Calculated properties

Task: estimate the r²SCAN+rVV10 result for NbW2Se4S2 (R3m).
Answer: ⟨q_Bader⟩(Nb) 1.71 e, ⟨q_Bader⟩(W) 1.18 e, ⟨q_Bader⟩(Se) -0.57 e and ⟨q_Bader⟩(S) -0.89 e

Q: What does r2SCAN give for Dy2Zn(SO4)2(TeO3)2 (P-1)?
A: The ⟨q_Bader⟩(Dy) is 2.32 e, the ⟨q_Bader⟩(Zn) is 1.42 e, the ⟨q_Bader⟩(Te) is 2.41 e, the ⟨q_Bader⟩(S) is 4.10 e and the ⟨q_Bader⟩(O) is -1.36 e.

Q: What does r2SCAN give for Ti2Pd2Ag2InAl (P-4m2)?
A: The ⟨q_Bader⟩(Ti) is 1.42 e, the ⟨q_Bader⟩(Pd) is -1.40 e, the ⟨q_Bader⟩(Ag) is -0.81 e, the ⟨q_Bader⟩(In) is 0.16 e and the ⟨q_Bader⟩(Al) is 1.41 e.

Task: estimate the r2SCAN result for Co6RhPt (P-6m2).
Answer: ⟨q_Bader⟩(Co) 0.24 e, ⟨q_Bader⟩(Rh) -0.53 e and ⟨q_Bader⟩(Pt) -0.91 e